First-principles data

Within AM05, WCr2PtC (P4/mmm) (+1% biaxial strain in the (001) plane) is found to have an electronic DOS in a window of about ±0.4 eV centered on the Fermi energy of 0.969 states/eV per atom and a largest local magnetic moment (spin contribution) of 1.236 Bohr magnetons.